Computed values

Within scalar-relativistic r²SCAN, an isolated pair of neutral As and Ag atoms (lowest electronic state found, relative to the separate atoms) (remark: not checked against measurements) is found to have an interaction energy (0.3 Å apart) of 9532.1 eV, an interaction energy (0.4 Å apart) of 4490.7 eV, an interaction energy (0.45 Å apart) of 3210.5 eV, an interaction energy (0.5 Å apart) of 2281.4 eV, an interaction energy (0.6 Å apart) of 1234.5 eV and an interaction energy (0.7 Å apart) of 727.5 eV.
Within scalar-relativistic r²SCAN, an isolated pair of neutral Na and In atoms (lowest electronic state found, relative to the separate atoms) (remark: not checked against measurements) is found to have an interaction energy (0.5 Å apart) of 1050.1 eV, an interaction energy (0.6 Å apart) of 596.3 eV, an interaction energy (0.7 Å apart) of 362.3 eV, an interaction energy (0.8 Å apart) of 232.6 eV, an interaction energy (0.9 Å apart) of 152.0 eV and an interaction energy (1 Å apart) of 96.72 eV.
Within scalar-relativistic CCSD(T), an isolated Mg⁰–Nb⁰ atom pair (zero of energy at infinitely separated atoms, lowest electronic state obtained) (remark: not checked against measurements; less sure, as one determinant describes the pair poorly) is found to have an interaction energy (0.6 Å apart) of 552.6 eV, an interaction energy (0.7 Å apart) of 328.2 eV and an interaction energy (0.8 Å apart) of 210.2 eV.
an isolated pair of neutral S and Os atoms (lowest electronic state found, relative to the separate atoms) was studied in scalar-relativistic LDA (remark: not checked against measurements; lacks spin-orbit coupling, which matters here), where its interaction energy (1 Å apart) equals 120.4 eV, its interaction energy (1.1 Å apart) equals 72.88 eV, its interaction energy (1.2 Å apart) equals 42.52 eV, its interaction energy (1.3 Å apart) equals 23.49 eV, its interaction energy (1.4 Å apart) equals 11.47 eV and its interaction energy (1.5 Å apart) equals 3.900 eV.
Within scalar-relativistic r²SCAN, an isolated Pd⁰–Tl⁰ atom pair (zero of energy at infinitely separated atoms, lowest electronic state obtained) (remark: not checked against measurements) is found to have an interaction energy (0.4 Å apart) of 8281.3 eV, an interaction energy (0.45 Å apart) of 5778.1 eV, an interaction energy (0.5 Å apart) of 4159.3 eV, an interaction energy (0.6 Å apart) of 2313.0 eV, an interaction energy (0.7 Å apart) of 1336.3 eV and an interaction energy (0.8 Å apart) of 789.5 eV.
an isolated Cs⁰–Lu⁰ atom pair (zero of energy at infinitely separated atoms, lowest electronic state obtained) was studied in scalar-relativistic r²SCAN (remark: not checked against measurements), where its interaction energy (0.4 Å apart) equals 8376.2 eV, its interaction energy (0.45 Å apart) equals 5761.3 eV, its interaction energy (0.5 Å apart) equals 4096.6 eV, its interaction energy (0.6 Å apart) equals 2227.1 eV, its interaction energy (0.7 Å apart) equals 1266.9 eV and its interaction energy (0.8 Å apart) equals 749.5 eV.
Within scalar-relativistic Hartree-Fock, an isolated B⁰–Ag⁰ atom pair (zero of energy at infinitely separated atoms, lowest electronic state obtained) (remark: not checked against measurements) is found to have an interaction energy (0.125 Å apart) of 10716.2 eV, an interaction energy (0.15 Å apart) of 7782.5 eV, an interaction energy (0.2 Å apart) of 4611.9 eV, an interaction energy (0.25 Å apart) of 2929.8 eV, an interaction energy (0.3 Å apart) of 1925.4 eV and an interaction energy (0.35 Å apart) of 1310.4 eV.
Within scalar-relativistic ωB97M-V, an isolated He⁰–Ti⁰ atom pair (zero of energy at infinitely separated atoms, lowest electronic state obtained) (remark: not checked against measurements) is found to have an interaction energy (0.25 Å apart) of 717.0 eV, an interaction energy (0.3 Å apart) of 485.8 eV, an interaction energy (0.35 Å apart) of 337.2 eV, an interaction energy (0.4 Å apart) of 239.5 eV, an interaction energy (0.45 Å apart) of 174.1 eV and an interaction energy (0.5 Å apart) of 129.5 eV.
an isolated pair of neutral Mg and Fe atoms (lowest electronic state found, relative to the separate atoms) was studied in scalar-relativistic ωB97M-V (remark: not checked against measurements), where its interaction energy (1.6 Å apart) equals 5.668 eV, its interaction energy (1.8 Å apart) equals 2.843 eV, its interaction energy (2 Å apart) equals 1.402 eV, its interaction energy (2.2 Å apart) equals 0.719 eV and its interaction energy (2.4 Å apart) equals 0.381 eV.
Within scalar-relativistic Hartree-Fock, an isolated Cl⁰–Mn⁰ atom pair (zero of energy at infinitely separated atoms, lowest electronic state obtained) (remark: not checked against measurements) is found to have an interaction energy (0.5 Å apart) of 857.8 eV, an interaction energy (0.6 Å apart) of 503.5 eV, an interaction energy (0.7 Å apart) of 299.1 eV, an interaction energy (0.8 Å apart) of 176.8 eV, an interaction energy (0.9 Å apart) of 110.3 eV and an interaction energy (1 Å apart) of 72.36 eV.
Within scalar-relativistic CCSD(T), an isolated Ar⁰–Lu⁰ atom pair (zero of energy at infinitely separated atoms, lowest electronic state obtained) (remark: not checked against measurements; less sure, as one determinant describes the pair poorly) is found to have an interaction energy (3 Å apart) of 0.254 eV, an interaction energy (3.25 Å apart) of 0.142 eV and an interaction energy (3.5 Å apart) of 0.079 eV.
Within scalar-relativistic PBE0, an isolated Ti⁰–Pd⁰ atom pair (zero of energy at infinitely separated atoms, lowest electronic state obtained) (remark: not checked against measurements) is found to have an interaction energy (0.25 Å apart) of 10380.0 eV, an interaction energy (0.3 Å apart) of 6834.4 eV, an interaction energy (0.35 Å apart) of 4581.2 eV, an interaction energy (0.4 Å apart) of 3202.1 eV, an interaction energy (0.45 Å apart) of 2306.5 eV and an interaction energy (0.5 Å apart) of 1702.1 eV.